Simulation summary

With r²SCAN, we obtain for an O atom (bonded to 2 In, 1 Ga and 1 Zn at 1.83 to 2.40 Å) in amorphous InGaZnO_x (In/Ga/Zn molar ratio 5/1/3) (non-defective cell, melt-quench realization 1) (remark: such values missed their lab check; a learned potential made the glass) a ¹⁷O QCC (C_Q) of 1.77 MHz and a η (EFG) of 0.86.
Calculations on an O atom (bonded to 3 In and 1 Zn; 3.22 Å from the defect) at an O vacancy (charge 0; the missing O was bonded to 1 In and 2 Ga; nearest metals Ga at 1.6 Å, Ga at 1.6 Å, In at 2.1 Å, Zn at 3.2 Å and In at 3.2 Å) in amorphous InGaZnO_x (In/Ga/Zn molar ratio 2/1/1) with HSE06 on r²SCAN geometries (remark: such values missed their lab check; a learned potential made the glass) yield a ¹⁷O QCC (C_Q) of 2.66 MHz.
With HSE06 on r²SCAN geometries, we obtain for an O atom (bonded to 1 In and 2 Ga; 3.28 Å from the defect) at an O vacancy (charge +2; the missing O was bonded to 2 In and 2 Zn; nearest metals In at 2.0 Å, Zn at 2.5 Å, In at 2.6 Å, Zn at 3.1 Å and Zn at 3.3 Å) in reduced-density amorphous InGaZnO₄ (ρ = 5.53 g cm⁻³) (remark: such values missed their lab check; a learned potential made the glass; includes a lasting rearrangement of the glass) a ¹⁷O QCC (C_Q) of 6.05 MHz.
Calculations on an O atom (bonded to 1 In, 1 Ga and 2 Zn; 3.44 Å from the defect) at an O vacancy (charge 0; the missing O was bonded to 2 In and 1 Zn; nearest metals In at 1.3 Å, In at 2.2 Å, Zn at 2.8 Å, Ga at 3.2 Å and In at 3.5 Å) in amorphous InGaZnO_x (In/Ga/Zn molar ratio 3/1/1) with LAK on r²SCAN geometries (remark: such values missed their lab check; a learned potential made the glass; includes a lasting rearrangement of the glass; the sign means little, as η is near 1) yield a ¹⁷O QCC (C_Q) of 2.03 MHz.
With LAK on r²SCAN geometries, we obtain for an O atom (bonded to 3 In; 3.55 Å from the defect) at interstitial H (charge -1; as H on metal; nearest metals In at 2.0 Å, In at 2.0 Å, In at 2.6 Å, In at 2.8 Å and In at 3.4 Å) in amorphous In2O3 (remark: such values missed their lab check; a learned potential made the glass; usually not the lowest form at this charge) a ¹⁷O QCC (C_Q) of 4.10 MHz.
With HSE06 on r²SCAN geometries, we obtain for an O atom (bonded to 2 Ga and 1 Zn; 3.23 Å from the defect) at an O vacancy holding one H (charge +1; as H on metal; the missing O was bonded to 1 In, 1 Ga and 1 Zn; nearest metals Ga at 1.9 Å, Zn at 2.3 Å, In at 2.6 Å, Zn at 3.0 Å and In at 3.5 Å) in amorphous InGaZnO_x (In/Ga/Zn molar ratio 4/2/3) (remark: such values missed their lab check; a learned potential made the glass) a ¹⁷O QCC (C_Q) of 4.71 MHz.
Calculations on an O atom (bonded to 3 In and 1 Zn; to 2 In and 1 Zn without the defect; 3.89 Å from the defect) at an O vacancy holding one H (charge +1; as H on metal; the missing O was bonded to 1 In and 2 Ga; nearest metals Ga at 2.1 Å, Ga at 2.4 Å, In at 2.7 Å, Zn at 3.2 Å and Zn at 3.2 Å) in amorphous InGaZnO_x (In/Ga/Zn molar ratio 2/1/2) with LAK on r²SCAN geometries (remark: such values missed their lab check; a learned potential made the glass) yield a ¹⁷O QCC (C_Q) of -1.57 MHz.
Calculations on an O atom (bonded to 3 Ga; 2.97 Å from the defect) at interstitial H (charge -1; as a hydroxyl; nearest metals Ga at 2.4 Å, Ga at 2.4 Å, Ga at 2.8 Å, Ga at 3.0 Å and Ga at 3.3 Å) in am-Ga₂O₃ with r²SCAN (remark: such values missed their lab check; a learned potential made the glass; metals trap two of the electrons, and in HSE06 such forms are almost never as stable as charge +1; includes a lasting rearrangement of the glass) yield a ¹⁷O QCC (C_Q) of 5.36 MHz and a η (EFG) of 0.87.
Calculations on an O atom (neighbours Zn at 2.04 Å (which has 4 O), In at 2.06 Å (4 O), In at 2.13 Å (4 O); 1.87 Å from the defect) at an O vacancy (charge +2; the missing O was bonded to 4 In; nearest metals In at 2.1 Å, In at 2.2 Å, In at 2.4 Å, In at 2.8 Å and Zn at 3.0 Å) in amorphous In-Zn oxide (In:Zn = 1:2) with r²SCAN (remark: such values missed their lab check; a learned potential made the glass; includes a lasting rearrangement of the glass) yield a ¹⁷O QCC (C_Q) of 3.08 MHz and a η (EFG) of 0.59.
With LAK on r²SCAN geometries, we obtain for an O atom (bonded to 2 In and 1 Zn; to 3 In and 1 Zn without the defect; 2.74 Å from the defect) at interstitial H (charge +1; as a hydroxyl; nearest metals Zn at 2.5 Å, Ga at 2.5 Å, In at 2.6 Å, In at 2.8 Å and In at 2.9 Å) in amorphous InGaZnO_x (In/Ga/Zn molar ratio 3/1/2) (remark: such values missed their lab check; a learned potential made the glass) a ¹⁷O QCC (C_Q) of 5.16 MHz.
Calculations on an O atom (bonded to 1 In and 3 Zn; 2.58 Å from the defect) at an O vacancy holding two H (charge 0; as two H on metals; the missing O was bonded to 4 In; nearest metals In at 2.1 Å, In at 2.2 Å, In at 2.2 Å, In at 2.3 Å and Zn at 3.5 Å) in amorphous indium zinc oxide with an atomic In:Zn ratio of 1:1 with r²SCAN (remark: such values missed their lab check; a learned potential made the glass) yield a ¹⁷O QCC (C_Q) of -1.14 MHz and a η (EFG) of 0.87.
Calculations on an O atom (bonded to 1 In and 2 Ga; 2.80 Å from the defect) at an O vacancy (charge 0; the missing O was bonded to 1 In and 2 Ga; nearest metals Ga at 1.5 Å, Ga at 1.5 Å, In at 2.3 Å, Ga at 2.7 Å and Ga at 3.5 Å) in amorphous InGaZnO_x (In/Ga/Zn molar ratio 2/3/1) with LAK on r²SCAN geometries (remark: such values missed their lab check; a learned potential made the glass) yield a ¹⁷O QCC (C_Q) of 4.51 MHz.
With r²SCAN, we obtain for an O atom (bonded to 1 Ga and 3 Zn at 1.86 to 2.10 Å) in amorphous gallium zinc oxide with an atomic Ga:Zn ratio of 1:5 (non-defective cell, melt-quench realization 2) (remark: such values missed their lab check; a learned potential made the glass) a ¹⁷O QCC (C_Q) of -3.90 MHz and a η (EFG) of 0.55.
With LAK on r²SCAN geometries, we obtain for an O atom (bonded to 4 In at 2.12 to 2.37 Å) in amorphous InGaZnO_x (In/Ga/Zn molar ratio 10/1/1) (non-defective cell, melt-quench realization 1) (remark: such values missed their lab check; a learned potential made the glass) a ¹⁷O QCC (C_Q) of 2.44 MHz.
With LAK on r²SCAN geometries, we obtain for an O atom (bonded to 1 In and 2 Ga at 1.85 to 2.13 Å) in amorphous InGaZnO_x (In/Ga/Zn molar ratio 4/1/1) (non-defective cell, melt-quench realization 1) (remark: such values missed their lab check; a learned potential made the glass) a ¹⁷O QCC (C_Q) of 4.92 MHz.
With LAK on r²SCAN geometries, we obtain for an O atom (bonded to 2 In and 2 Zn; 3.59 Å from the defect) at an O vacancy holding two H (charge 0; as two H on metals; the missing O was bonded to 2 In and 1 Ga; nearest metals Ga at 1.8 Å, In at 2.1 Å, Zn at 3.0 Å, In at 3.2 Å and Zn at 3.4 Å) in amorphous InGaZnO_x (In/Ga/Zn molar ratio 5/1/6) (remark: such values missed their lab check; a learned potential made the glass; includes a lasting rearrangement of the glass) a ¹⁷O QCC (C_Q) of -1.63 MHz.
With HSE06 on r²SCAN geometries, we obtain for an O atom (bonded to 2 Ga and 1 Zn; to 1 In and 2 Ga without the defect; 2.55 Å from the defect) at interstitial H (charge +1; as a hydroxyl; nearest metals In at 2.5 Å, In at 2.6 Å, Zn at 2.7 Å, In at 2.8 Å and Zn at 2.8 Å) in amorphous InGaZnO_x (In/Ga/Zn molar ratio 1/1/2) (remark: such values missed their lab check; a learned potential made the glass) a ¹⁷O QCC (C_Q) of -4.36 MHz.